First-principles data

Nb7MoN8 (space group Pmm2), +2.4% biaxial strain in the (010) plane
functional: r2SCAN
density of states within about 0.4 eV of the Fermi energy: 0.226 states/eV per atom
strain energy: 26.49 meV/atom
average in-plane stress (tensile positive): 16.24 GPa

Cu2Co5Ni (space group P4/mmm)
functional: PET-OMat-S (machine-learned potential)
lowest zone-center optical phonon frequency (negative if imaginary): 75.29 cm⁻¹

WSTe (space group No. 160)
functional: HSE06@PBE
theoretical E_g^dir: 1.976 eV

γ-HMnO2 (space group P21/c)
functional: PBEsol
harmonic average of the effective mass of holes over crystal directions: 1.683 m₀
max. atomic spin moment m_s: 3.455 μB

Ga3Al3P2As4 (space group No. 156), applied [1-100]–[0001] shear of +2.25%
functional: optB88-vdW
electron effective mass: 0.10 m₀

tin germanide (SnGe) (space group No. 194)
functional: r2SCAN
average Fermi velocity: 9.863 10⁵ m/s

strontium calcium oxide (SrCaO2) (space group No. 187), +2% strain along [1-100], no Poisson relaxation
functional: WC
harmonic average of the effective mass of holes over crystal directions: 0.801 m₀

Co-Cu-Al compound CoCuAl2 (space group No. 123)
functional: LAK
density of states within about 0.2 eV of the Fermi energy: 0.442 states/eV per atom
average Fermi velocity: 4.217 10⁵ m/s

CuCo3 (space group R-3m)
functional: r2SCAN
density of states within about 0.2 eV of the Fermi energy: 0.713 states/eV per atom
average Fermi velocity: 3.997 10⁵ m/s
spin polarization ratio near the Fermi energy: -63.72 %
max. atomic spin moment m_s: 1.884 μB

barium lead ruthenium oxide (BaPbRu2O6) (space group No. 132)
functional: PBE
net magnetization: 0.31 Bohr magnetons per atom

yttrium scandium indium nitride (YSc2InN4) (space group No. 12)
functional: PBE
remark: doubtful: it includes the strain energy of another functional's geometry
ΔE_f: -1.26 eV atom⁻¹

SiGe7 (space group Amm2), +2% uniaxial strain along [010]
functional: WC
theoretical band gap: 0.00 eV

Fe-Co-Pt compound Fe3Co2Pt (space group No. 123), (001) biaxial strain, ε = -2.25%
functional: MACE-MPA-0 (machine-learned potential)
strain energy: 2.251 meV/atom
average in-plane stress (tensile positive): -1.359 GPa

Ru-Ir-Cu-Ag compound RuIrCuAg (space group No. 99)
functional: SevenNet-l3i5 (machine-learned potential)
G_H: 64.67 GPa
modulus of elasticity (Hill average): 174.5 GPa
elastic constant C11: 324.5 GPa
elastic constant C12: 122.0 GPa
elastic constant C13: 157.6 GPa
elastic constant C33: 227.8 GPa

Na2LiAlH6 (space group Fm-3m)
functional: r2SCAN
electron effective mass: 0.53 m₀

Nb2WVO8 (space group Cmm2)
functional: HSEsol
max. atomic spin moment m_s: 2.051 μB

bct elemental tin (space group No. 139)
functional: PBEsol
bulk modulus K: 55 GPa
measured: bulk modulus = 56.65 GPa (body-centered tetragonal, high-pressure phase, extrapolated to zero pressure, diamond anvil XRD)

GeBi3SbSe7 (space group No. 156)
functional: LDA
volume: 25.8 Å³/atom

tantalum niobium nitride (Ta2NbN3) (space group No. 174), (10-10) biaxial strain, ε = -1.5%
functional: PBE
lattice parameter c: 2.878 angstrom
density ρ: 12.13 g/cm^3
mean nearest-neighbour distance: 2.078 angstrom
minimum first-shell distance around N: 2.032 angstrom
distance from N to its farthest first-shell neighbor: 2.176 angstrom
lattice strain Δd/d_0 of the (10-10) planes: 1.106 %

BST 50/50 (BaSrTi2O6) (space group No. 123)
functional: PBEsol
volume: 12.2 Å³/atom

antimony(III) sulfide (Sb2S3), isolated sheet
functional: PBE
electron effective mass: 0.24 m₀

SnGeO4 (space group No. 65)
functional: PBE
Debye temperature from elastic constants: 569.9 K

lead cadmium tin telluride (Pb2CdSn3Te6) (space group No. 123), uniaxial [110] strain of +1%
functional: PBEsol
a-axis length: 4.473 angstrom
lattice parameter c: 18.78 angstrom
density ρ: 7.284 g/cm^3
mean nearest-neighbour distance: 3.078 angstrom
minimum first-shell distance around Sn: 3.050 angstrom
distance from Sn to its farthest first-shell neighbor: 3.184 angstrom

PtSi2C2Sn (space group No. 44), uniaxial [100] strain of +2%
functional: r2SCAN+SOC
remark: doubtful
density of states within about 0.2 eV of the Fermi energy: 0.142 states/eV per atom